{"formula": "low-temperature Ru₂Ge₃", "case": "temperature: 300", "xc": "Boltzmann equation in PBEsol", "mean lattice thermal conductivity at 300 K by the Boltzmann equation in PBEsol [W/(m K)]": 2.64, "lattice thermal conductivity in its worst direction at 300 K by the Boltzmann equation in PBEsol [W/(m K)]": 2.36, "ratio of the best direction's lattice thermal conductivity to the worst's at 300 K by the Boltzmann equation in PBEsol": 1.19, "mean width of the phonons, as a share of their frequency, at 300 K by the Boltzmann equation in PBEsol [%]": 1.58, "share of the lattice thermal conductivity that is tunnelling between modes at 300 K by the Boltzmann equation in PBEsol [%]": 21.75}
{"formula": "Sr₆HfO₈", "sg": "Fm-3m, No. 225", "xc": "hybrid DFT (HSE06)", "lattice thermal conductivity in its best direction at 600 K by the Boltzmann equation in HSE06 [W/(m K)]": 2.37}